Relaxed structures from a DFT study of Al on Si's site next to vanadium (V, which isn't a vacancy) on Si's site in SiC (P63mc)

They can include metastable forms and reference structures, such as a clean host or a free molecule. Learned potentials proposed many of the starting structures, and made any amorphous part.

A periodic cell (AlC200Si198V), relaxed in r2SCAN:
400
Lattice="15.3893 0 0 -7.6947 13.3275 0 0 0 20.1545" pbc="T T T"
Si 6.156 0 -0.002
Si 9.233 0 -0.002
Si 7.694 2.666 -0.002
Si 3.079 5.332 -0.001
Si 6.156 5.332 -0.001
Si 9.233 5.332 -0.001
Si -4.617 7.998 -0.002
Si 4.617 7.997 -0.001
Si 7.695 7.997 -0.001
Si -6.155 10.662 -0.002
Si -3.078 10.662 -0.002
Si 0 10.663 -0.002
Si 3.078 10.662 -0.002
Si 6.156 10.661 -0.001
C 6.157 0.001 1.887
C 9.234 0.001 1.889
C -1.537 2.667 1.898
C 1.544 2.667 1.887
C 4.62 2.667 1.884
C 7.695 2.667 1.887
C 10.77 2.668 1.887
C -3.08 5.334 1.888
C 0.004 5.335 1.887
C 3.079 5.332 1.888
C 6.156 5.332 1.889
C 9.233 5.332 1.889
C -4.617 7.997 1.888
C -1.54 7.999 1.885
C 1.542 7.999 1.884
C 4.618 7.997 1.889
C 7.695 7.997 1.889
C -6.156 10.662 1.888
C -3.078 10.662 1.887
C 0.001 10.663 1.887
C 3.079 10.663 1.887
C 6.156 10.662 1.889
C -7.694 13.325 1.888
C -4.616 13.326 1.885
C 4.618 13.325 1.887
Si 0.013 1.772 2.503
Si 3.087 1.775 2.514
Si 6.157 1.777 2.518
Si 9.23 1.777 2.518
Si 12.303 1.772 2.501
Si 1.543 4.445 2.523
Si 4.618 4.443 2.52
Si 7.694 4.443 2.52
Si 10.77 4.445 2.519
Si -1.537 4.457 2.503
Si -3.078 7.113 2.519
Si 0.002 7.117 2.514
Si 3.078 7.109 2.52
Si 6.156 7.108 2.52
Si 9.233 7.11 2.52
Si -4.616 9.774 2.519
Si -1.539 9.776 2.518
Si 1.539 9.775 2.518
Si 4.617 9.773 2.52
Si 7.695 9.773 2.52
Si -6.152 12.437 2.519
Si -3.076 12.439 2.518
Si 0 12.439 2.518
Si 3.076 12.437 2.518
Si 6.157 12.436 2.519
C 0.054 1.746 4.403
C 12.258 1.747 4.398
C 3.096 1.771 4.399
C 6.159 1.776 4.412
C 9.225 1.777 4.414
C 1.542 4.445 4.415
C 4.619 4.443 4.415
C 7.693 4.443 4.416
C 10.768 4.445 4.416
C -1.539 4.506 4.403
C -3.081 7.117 4.415
C 0.004 7.127 4.399
C 3.078 7.11 4.415
C 6.156 7.108 4.416
C 9.232 7.11 4.416
C -4.615 9.775 4.415
C -1.539 9.777 4.412
C 1.539 9.777 4.412
C 4.616 9.772 4.416
C 7.695 9.772 4.416
C -6.15 12.432 4.415
C -3.075 12.437 4.412
C 0 12.439 4.413
C 3.073 12.432 4.414
C 6.156 12.435 4.416
Si 6.157 0 5.038
V -1.535 2.668 5
Si 4.625 2.666 5.041
Si 7.689 2.668 5.042
Si 3.082 5.334 5.044
Si 6.154 5.332 5.041
Si 9.226 5.335 5.042
Si -4.621 8.001 5.042
Si -1.537 8.005 5.041
Si 1.543 8.004 5.041
Si 4.616 7.995 5.041
Si 7.693 7.996 5.041
Si -6.154 10.657 5.042
Si -3.076 10.663 5.04
Si 0 10.664 5.038
Si 3.077 10.657 5.042
Si 6.155 10.654 5.042
Si -4.609 13.326 5.041
Si 1.535 13.326 5.04
Si 1.58 2.67 5.059
Si 10.747 2.675 5.051
Si 12.291 5.349 5.053
Si 0.024 5.365 5.059
Si 4.612 13.301 5.051
Si 7.7 13.302 5.053
C 6.158 -0.001 6.927
C 9.231 -0.001 6.927
C 1.614 2.621 6.901
C 13.756 2.612 6.872
C 4.634 2.665 6.928
C 7.693 2.666 6.929
C 10.751 2.665 6.931
C -3.081 5.338 6.931
C 3.077 5.331 6.929
C 6.155 5.332 6.929
C 9.231 5.333 6.93
C -0.001 5.419 6.901
C -4.619 7.999 6.93
C -1.548 8.013 6.927
C 1.547 8.012 6.928
C 4.617 7.996 6.929
C 7.694 7.996 6.929
C -6.155 10.659 6.93
C -3.078 10.662 6.928
C 0 10.665 6.927
C 3.077 10.661 6.929
C 6.156 10.659 6.93
C -7.691 13.322 6.931
C -4.608 13.312 6.927
C 4.605 13.309 6.931
Si 1.557 0.892 7.553
Si 4.619 0.888 7.557
Si 7.693 0.889 7.559
Si 10.766 0.885 7.561
Si 13.841 0.861 7.551
Si 3.083 3.542 7.554
Al 0.022 3.567 7.551
Si 6.157 3.554 7.561
Si 9.221 3.557 7.564
Si 12.283 3.56 7.551
Si -1.527 6.234 7.553
Si 1.531 6.23 7.554
Si 4.612 6.217 7.56
Si 7.691 6.221 7.561
Si 10.769 6.224 7.564
Si -3.079 8.891 7.559
Si 0 8.888 7.557
Si 3.078 8.887 7.561
Si 6.155 8.882 7.561
Si 9.232 8.884 7.562
Si -4.613 11.547 7.559
Si 1.538 11.549 7.559
Si 4.612 11.539 7.564
Si 7.697 11.545 7.564
Si -1.539 11.551 7.558
C 13.848 0.889 9.448
C 12.31 3.552 9.448
C 1.54 0.888 9.452
C 4.617 0.888 9.454
C 7.694 0.889 9.454
C 10.771 0.888 9.454
C -0.008 3.55 9.529
C 3.076 3.552 9.454
C 6.155 3.554 9.456
C 9.23 3.555 9.457
C -1.539 6.221 9.452
C 1.536 6.219 9.454
C 4.615 6.219 9.455
C 7.693 6.22 9.456
C 10.77 6.22 9.456
C -3.079 8.886 9.455
C -0.001 8.886 9.454
C 3.077 8.885 9.456
C 6.155 8.884 9.456
C 9.232 8.885 9.456
C -4.617 11.55 9.455
C 4.615 11.548 9.457
C 7.694 11.549 9.456
C -1.539 11.551 9.454
C 1.538 11.55 9.454
Si 0.003 0.003 10.072
Si 3.076 0.002 10.076
Si 6.154 0 10.077
Si 9.232 -0.001 10.078
Si 12.311 0 10.076
Si -1.531 2.671 10.084
Si 1.527 2.67 10.083
Si 4.612 2.666 10.077
Si 7.692 2.666 10.079
Si 10.772 2.665 10.076
Si -3.075 5.333 10.072
Si -0.003 5.319 10.083
Si 3.073 5.328 10.073
Si 6.153 5.331 10.078
Si 9.232 5.332 10.079
Si -4.617 7.997 10.078
Si -1.539 7.994 10.076
Si 1.537 7.992 10.077
Si 4.615 7.995 10.078
Si 7.694 7.996 10.079
Si -6.155 10.662 10.078
Si -3.079 10.662 10.078
Si -0.001 10.661 10.077
Si 3.076 10.66 10.079
Si 6.155 10.661 10.079
C -0.002 0.001 11.964
C 3.078 0 11.967
C 6.155 0 11.967
C 9.233 0 11.967
C 12.31 0 11.966
C 1.544 2.661 11.978
C 4.616 2.665 11.968
C 7.693 2.665 11.968
C 10.771 2.665 11.966
C 13.84 2.66 11.977
C -3.078 5.33 11.964
C -0.001 5.338 11.978
C 3.076 5.33 11.966
C 6.155 5.331 11.968
C 9.233 5.331 11.968
C -4.617 7.997 11.968
C -1.539 7.997 11.967
C 1.538 7.997 11.968
C 4.616 7.996 11.968
C 7.694 7.996 11.968
C -6.156 10.662 11.968
C -3.078 10.662 11.967
C -0.001 10.662 11.967
C 3.077 10.662 11.968
C 6.155 10.662 11.968
Si -0.001 1.779 12.597
Si 3.078 1.777 12.601
Si 6.154 1.777 12.597
Si 9.232 1.777 12.596
Si 12.309 1.776 12.601
Si -1.538 4.441 12.597
Si 1.537 4.442 12.598
Si 4.614 4.442 12.596
Si 7.693 4.443 12.597
Si 10.773 4.442 12.595
Si -3.077 7.107 12.595
Si -0.001 7.109 12.601
Si 3.076 7.107 12.596
Si 6.154 7.108 12.597
Si 9.233 7.108 12.597
Si -4.617 9.774 12.597
Si -1.54 9.773 12.596
Si 1.538 9.773 12.597
Si 4.616 9.773 12.597
Si 7.694 9.774 12.597
Si -6.157 12.441 12.595
Si -3.079 12.439 12.596
Si -0.001 12.439 12.596
Si 3.077 12.438 12.596
Si 6.155 12.44 12.595
C -0.001 1.777 14.495
C 3.08 1.776 14.497
C 6.156 1.777 14.493
C 9.233 1.777 14.493
C 12.308 1.776 14.497
C -1.54 4.442 14.495
C 1.539 4.443 14.495
C 4.616 4.442 14.493
C 7.694 4.443 14.493
C 10.772 4.442 14.493
C -3.078 7.108 14.492
C -0.001 7.111 14.497
C 3.077 7.108 14.493
C 6.155 7.108 14.493
C 9.233 7.108 14.493
C -4.617 9.774 14.493
C -1.539 9.774 14.493
C 1.538 9.774 14.493
C 4.616 9.774 14.493
C 7.694 9.774 14.493
C -6.156 12.44 14.492
C -3.078 12.439 14.493
C 0 12.439 14.493
C 3.077 12.439 14.493
C 6.155 12.439 14.493
Si -0.001 0.001 15.115
Si 3.078 0 15.115
Si 6.155 0 15.115
Si 9.233 0 15.114
Si 12.31 0 15.116
Si -1.54 2.665 15.115
Si 1.539 2.665 15.115
Si 4.617 2.665 15.116
Si 7.694 2.666 15.114
Si 10.771 2.665 15.116
Si -3.078 5.331 15.115
Si 0 5.332 15.115
Si 3.077 5.331 15.115
Si 6.155 5.331 15.115
Si 9.233 5.331 15.114
Si -4.617 7.997 15.114
Si -1.539 7.997 15.115
Si 1.539 7.997 15.116
Si 4.616 7.996 15.115
Si 7.694 7.997 15.115
Si -6.156 10.663 15.114
Si -3.078 10.662 15.115
Si 0 10.662 15.115
Si 3.077 10.662 15.114
Si 6.155 10.662 15.114
C 0 0 17.006
C 3.078 0 17.005
C 6.156 0 17.005
C 9.234 0 17.005
C 12.311 0 17.006
C -1.539 2.666 17.006
C 1.539 2.666 17.006
C 4.617 2.666 17.006
C 7.695 2.666 17.005
C 10.772 2.666 17.006
C -3.078 5.331 17.006
C 0 5.332 17.006
C 3.078 5.332 17.005
C 6.156 5.332 17.005
C 9.233 5.332 17.005
C -4.617 7.997 17.005
C -1.54 7.997 17.005
C 1.539 7.997 17.006
C 4.617 7.997 17.005
C 7.694 7.997 17.005
C -6.156 10.662 17.005
C -3.078 10.662 17.004
C 0 10.663 17.005
C 3.078 10.663 17.005
C 6.156 10.662 17.005
Si 1.539 0.889 17.634
Si 4.617 0.889 17.634
Si 7.694 0.889 17.634
Si 10.772 0.889 17.634
Si 13.851 0.889 17.634
Si 0 3.555 17.633
Si 3.078 3.555 17.634
Si 6.156 3.555 17.634
Si 9.233 3.555 17.634
Si 12.311 3.555 17.634
Si -1.539 6.22 17.634
Si 1.539 6.22 17.634
Si 4.617 6.22 17.635
Si 7.694 6.22 17.634
Si 10.772 6.22 17.634
Si -3.078 8.886 17.634
Si 0 8.886 17.634
Si 3.078 8.885 17.634
Si 6.156 8.885 17.634
Si 9.233 8.885 17.634
Si -4.617 11.55 17.634
Si -1.539 11.551 17.634
Si 1.539 11.551 17.634
Si 4.617 11.55 17.634
Si 7.695 11.55 17.634
C 1.539 0.889 19.531
C 4.617 0.889 19.53
C 7.695 0.889 19.53
C 10.773 0.889 19.531
C 13.851 0.889 19.532
C 0.001 3.555 19.532
C 3.079 3.555 19.53
C 6.157 3.555 19.529
C 9.233 3.555 19.531
C 12.312 3.555 19.532
C -1.539 6.22 19.531
C 1.54 6.221 19.53
C 4.617 6.22 19.531
C 7.695 6.22 19.531
C 10.772 6.22 19.531
C -3.079 8.886 19.53
C 0 8.886 19.53
C 3.079 8.886 19.529
C 6.156 8.885 19.531
C 9.233 8.885 19.53
C -4.617 11.55 19.53
C -1.539 11.551 19.53
C 1.539 11.551 19.53
C 4.617 11.55 19.531
C 7.695 11.55 19.531
Si -1.538 2.667 20.148
Si 10.771 2.667 20.149
Si 4.617 13.326 20.149
Si 0.002 -0.001 20.15
Si 3.079 -0.001 20.152
Si 1.542 2.666 20.15
Si 4.619 2.666 20.151
Si -3.078 5.334 20.15
Si 0.002 5.334 20.15
Si -1.54 7.999 20.152
Si 1.54 7.998 20.151

A periodic cell (AlC200Si198V, charge -1, net moment 1 μB), relaxed in r2SCAN:
400
Lattice="15.3893 0 0 -7.6947 13.3275 0 0 0 20.1545" pbc="T T T"
Si 3.078 0 -0.001
Si 6.155 0 0
Si 9.233 0 -0.001
Si -1.539 2.664 0.009
Si 4.617 2.665 0
Si 7.694 2.665 0
Si 0.001 5.33 0.001
Si 3.078 5.33 0
Si 6.155 5.33 0
Si 9.233 5.33 0
Si 12.31 5.33 0.001
Si -1.539 7.995 0.002
Si 1.539 7.995 0
Si 4.617 7.995 0
Si 7.694 7.995 0
Si 10.772 7.995 0
Si -3.078 10.661 0
Si 0 10.661 0
Si 6.155 10.66 0
C 3.08 -0.001 1.885
C 6.155 -0.001 1.887
C 9.231 -0.001 1.885
C 1.545 2.667 1.879
C 4.618 2.665 1.887
C 7.693 2.665 1.887
C 10.766 2.667 1.879
C 13.85 2.662 1.908
C 0.002 5.331 1.887
C 3.078 5.33 1.889
C 6.155 5.33 1.889
C 9.233 5.33 1.889
C 12.309 5.331 1.887
C -1.539 7.995 1.89
C 1.539 7.995 1.887
C 4.617 7.994 1.888
C 7.694 7.994 1.888
C 10.771 7.995 1.887
C -3.078 10.66 1.887
C 0 10.66 1.887
C 3.077 10.655 1.882
C 6.155 10.658 1.887
C 9.234 10.655 1.882
C 4.614 13.317 1.879
C 7.697 13.317 1.879
Si 0.018 1.762 2.514
Si 3.079 1.776 2.52
Si 6.155 1.776 2.52
Si 9.232 1.776 2.52
Si 12.293 1.762 2.514
Si 1.538 4.44 2.521
Si 4.617 4.441 2.521
Si 7.694 4.441 2.521
Si 10.772 4.44 2.521
Si -1.539 4.453 2.527
Si -3.08 7.108 2.523
Si 0.002 7.108 2.523
Si 3.078 7.107 2.521
Si 6.155 7.107 2.521
Si 9.233 7.107 2.521
Si -4.617 9.771 2.519
Si -1.539 9.773 2.52
Si 1.539 9.771 2.519
Si 4.616 9.771 2.52
Si 7.694 9.771 2.52
Si -6.152 12.431 2.516
Si -3.078 12.438 2.519
Si -0.001 12.438 2.519
Si 3.073 12.431 2.516
Si 6.155 12.436 2.523
C 0.081 1.713 4.377
C 12.23 1.713 4.377
C 3.091 1.776 4.415
C 6.155 1.776 4.414
C 9.22 1.776 4.415
C 1.54 4.441 4.415
C 4.618 4.442 4.416
C 7.693 4.442 4.416
C 10.771 4.441 4.415
C -1.539 4.546 4.401
C -3.088 7.125 4.416
C 0.009 7.125 4.416
C 3.078 7.107 4.416
C 6.155 7.106 4.415
C 9.233 7.107 4.416
C -4.614 9.771 4.412
C -1.539 9.775 4.414
C 1.536 9.771 4.412
C 4.615 9.769 4.414
C 7.696 9.769 4.414
C -6.137 12.414 4.399
C -3.074 12.437 4.412
C -0.004 12.437 4.412
C 3.058 12.414 4.399
C 6.155 12.431 4.414
Si 1.545 2.66 5.043
Si 4.62 2.665 5.041
Si 7.691 2.665 5.041
Si 10.765 2.66 5.043
V 13.85 2.656 5.008
Si -3.087 5.35 5.047
Si 0.009 5.35 5.047
Si 3.078 5.33 5.04
Si 6.155 5.331 5.04
Si 9.233 5.33 5.04
Si -4.621 8.002 5.041
Si -1.539 8 5.039
Si 1.542 8.002 5.041
Si 4.617 7.996 5.04
Si 7.694 7.996 5.04
Si -6.151 10.654 5.04
Si -3.078 10.662 5.037
Si -0.001 10.662 5.037
Si 3.072 10.654 5.04
Si 6.155 10.661 5.042
Si -7.672 13.297 5.05
Si -4.615 13.322 5.037
Si -1.539 13.326 5.038
Si 1.536 13.322 5.037
Si 4.593 13.297 5.05
C 3.094 0.001 6.926
C 6.155 0.001 6.927
C 9.217 0.001 6.926
C 1.542 2.666 6.93
C 4.619 2.667 6.929
C 7.692 2.667 6.929
C 10.769 2.666 6.93
C -1.539 2.79 6.93
C 3.08 5.333 6.93
C 6.155 5.332 6.929
C 9.231 5.333 6.93
C -3.093 5.356 6.934
C 0.014 5.356 6.934
C -4.62 8.001 6.93
C -1.539 8.001 6.928
C 1.542 8.001 6.93
C 4.617 7.996 6.929
C 7.694 7.996 6.929
C -6.149 10.648 6.928
C 3.07 10.648 6.928
C -3.077 10.662 6.927
C -0.002 10.662 6.927
C 6.155 10.663 6.929
C -7.621 13.285 6.899
C 4.543 13.285 6.899
Si 1.538 0.875 7.548
Si 10.772 0.875 7.548
Al 13.85 0.891 7.543
Si 4.605 11.559 7.55
Si 7.706 11.559 7.55
Si 4.619 0.888 7.556
Si 7.691 0.888 7.556
Si 0.004 3.575 7.557
Si 3.077 3.553 7.558
Si 6.155 3.555 7.559
Si 9.234 3.553 7.558
Si 12.307 3.575 7.557
Si -1.539 6.224 7.558
Si 1.544 6.229 7.562
Si 4.617 6.221 7.559
Si 7.694 6.221 7.559
Si 10.767 6.229 7.562
Si -3.079 8.887 7.557
Si 0.001 8.887 7.557
Si 3.077 8.886 7.559
Si 6.155 8.892 7.557
Si 9.234 8.886 7.559
Si -4.617 11.551 7.555
Si -1.539 11.552 7.556
Si 1.539 11.551 7.555
C 1.539 0.89 9.453
C 4.617 0.89 9.454
C 7.694 0.89 9.454
C 10.772 0.89 9.453
C 13.85 0.898 9.533
C 0.005 3.563 9.461
C 3.08 3.557 9.455
C 6.155 3.556 9.455
C 9.231 3.557 9.455
C 12.305 3.563 9.461
C -1.539 6.223 9.456
C 1.542 6.225 9.458
C 4.617 6.222 9.455
C 7.694 6.222 9.455
C 10.769 6.225 9.458
C -3.079 8.887 9.455
C 0 8.887 9.455
C 3.079 8.888 9.456
C 6.155 8.887 9.455
C 9.232 8.888 9.456
C -4.617 11.552 9.453
C -1.539 11.552 9.454
C 1.538 11.552 9.453
C 4.616 11.555 9.454
C 7.695 11.555 9.454
Si 3.073 0.003 10.074
Si 6.155 0.002 10.075
Si 9.238 0.003 10.074
Si 12.323 0.012 10.08
Si 15.377 0.012 10.08
Si 1.537 2.666 10.073
Si 4.616 2.667 10.076
Si 7.695 2.667 10.076
Si 10.774 2.666 10.073
Si 13.85 2.661 10.08
Si -3.08 5.332 10.078
Si 0.001 5.332 10.078
Si 3.078 5.333 10.077
Si 6.155 5.333 10.076
Si 9.233 5.333 10.077
Si -4.619 8 10.078
Si -1.539 7.998 10.076
Si 1.541 8 10.078
Si 4.618 8 10.076
Si 7.693 8 10.076
Si -6.16 10.668 10.075
Si -3.08 10.665 10.075
Si 0.001 10.665 10.075
Si 3.082 10.668 10.075
Si 6.155 10.67 10.07
C 3.078 0.001 11.967
C 6.155 0.001 11.967
C 9.232 0.001 11.967
C -1.539 2.679 11.979
C 1.539 2.667 11.968
C 4.617 2.667 11.967
C 7.694 2.667 11.967
C 10.772 2.667 11.968
C -3.078 5.336 11.971
C 0 5.336 11.971
C 3.078 5.333 11.968
C 6.155 5.332 11.967
C 9.233 5.333 11.968
C -4.617 7.999 11.968
C -1.539 7.999 11.968
C 1.539 7.999 11.968
C 4.617 7.998 11.967
C 7.694 7.998 11.967
C -6.155 10.664 11.968
C -3.078 10.664 11.967
C 0 10.664 11.967
C 3.077 10.664 11.968
C 6.155 10.665 11.966
C -7.688 13.326 11.979
C 4.609 13.326 11.979
Si -0.003 1.779 12.597
Si 3.076 1.778 12.596
Si 6.155 1.778 12.595
Si 9.235 1.778 12.596
Si 12.314 1.779 12.597
Si -1.539 4.446 12.602
Si 1.537 4.443 12.596
Si 4.616 4.443 12.596
Si 7.695 4.443 12.596
Si 10.773 4.443 12.596
Si -3.078 7.11 12.597
Si 0 7.11 12.597
Si 3.078 7.11 12.596
Si 6.155 7.11 12.595
Si 9.233 7.11 12.596
Si -4.618 9.776 12.596
Si -1.539 9.776 12.596
Si 1.54 9.776 12.596
Si 4.617 9.777 12.594
Si 7.694 9.777 12.594
Si -6.156 12.441 12.6
Si -3.079 12.441 12.595
Si 0 12.441 12.595
Si 3.077 12.441 12.6
Si 6.155 12.443 12.596
C 0 1.779 14.496
C 3.078 1.777 14.493
C 6.155 1.777 14.492
C 9.233 1.777 14.493
C 12.311 1.779 14.496
C -1.539 4.447 14.499
C 1.538 4.444 14.494
C 4.617 4.443 14.493
C 7.694 4.443 14.493
C 10.772 4.444 14.494
C -3.078 7.11 14.494
C 0 7.11 14.494
C 3.077 7.109 14.493
C 6.155 7.109 14.492
C 9.233 7.109 14.493
C -4.617 9.774 14.493
C -1.539 9.775 14.493
C 1.538 9.774 14.493
C 4.616 9.774 14.492
C 7.695 9.774 14.492
C -6.154 12.439 14.497
C -3.078 12.44 14.493
C -0.001 12.44 14.493
C 3.075 12.439 14.497
C 6.155 12.439 14.495
Si 0 0.001 15.115
Si 3.078 0 15.116
Si 6.155 0 15.114
Si 9.233 0 15.116
Si 12.311 0.001 15.115
Si -1.539 2.667 15.116
Si 1.538 2.666 15.116
Si 4.616 2.666 15.114
Si 7.695 2.666 15.114
Si 10.773 2.666 15.116
Si -3.078 5.333 15.117
Si 0 5.333 15.117
Si 3.077 5.332 15.114
Si 6.155 5.332 15.114
Si 9.234 5.332 15.114
Si -4.617 7.998 15.115
Si -1.539 7.998 15.116
Si 1.538 7.998 15.115
Si 4.617 7.998 15.114
Si 7.694 7.998 15.114
Si -6.155 10.663 15.115
Si -3.078 10.663 15.115
Si 0 10.663 15.115
Si 3.077 10.663 15.115
Si 6.155 10.663 15.114
C 0 0 17.006
C 3.078 0 17.005
C 6.155 0 17.004
C 9.232 0 17.005
C 12.311 0 17.006
C -1.539 2.666 17.007
C 1.539 2.666 17.006
C 4.617 2.666 17.004
C 7.694 2.666 17.004
C 10.772 2.666 17.006
C -3.079 5.331 17.007
C 0 5.331 17.007
C 3.078 5.331 17.004
C 6.155 5.331 17.004
C 9.233 5.331 17.004
C -4.617 7.996 17.005
C -1.539 7.997 17.006
C 1.539 7.996 17.005
C 4.617 7.996 17.004
C 7.694 7.996 17.004
C -6.156 10.661 17.005
C -3.078 10.662 17.005
C 0 10.662 17.005
C 3.077 10.661 17.005
C 6.155 10.661 17.003
Si 1.539 0.888 17.635
Si 4.617 0.889 17.635
Si 7.694 0.889 17.635
Si 10.772 0.888 17.635
Si 13.85 0.889 17.637
Si -0.001 3.553 17.637
Si 3.078 3.554 17.634
Si 6.155 3.554 17.635
Si 9.233 3.554 17.634
Si 12.312 3.553 17.637
Si -1.539 6.219 17.637
Si 1.539 6.219 17.636
Si 4.617 6.219 17.635
Si 7.694 6.219 17.635
Si 10.772 6.219 17.636
Si -3.078 8.885 17.636
Si 0 8.885 17.636
Si 3.078 8.884 17.635
Si 6.155 8.885 17.635
Si 9.233 8.884 17.635
Si 4.617 11.549 17.634
Si 7.694 11.549 17.634
Si -4.617 11.55 17.635
Si -1.539 11.55 17.635
Si 1.539 11.55 17.635
C 1.539 0.887 19.529
C 4.617 0.888 19.529
C 7.694 0.888 19.529
C 10.772 0.887 19.529
C 13.85 0.888 19.532
C -0.001 3.553 19.533
C 3.08 3.554 19.528
C 6.155 3.554 19.53
C 9.231 3.554 19.528
C 12.312 3.553 19.533
C -1.539 6.219 19.532
C 1.539 6.218 19.53
C 4.617 6.218 19.53
C 7.694 6.218 19.53
C 10.771 6.218 19.53
C -3.078 8.884 19.531
C 0 8.884 19.531
C 3.078 8.882 19.529
C 6.155 8.883 19.53
C 9.233 8.882 19.529
C -4.617 11.549 19.53
C -1.539 11.55 19.53
C 1.539 11.549 19.53
C 4.617 11.547 19.527
C 7.694 11.547 19.527
Si 1.541 2.665 20.152
Si 10.769 2.665 20.152
Si 3.078 10.659 20.152
Si 9.233 10.659 20.152
Si 4.616 13.323 20.152
Si 7.695 13.323 20.152
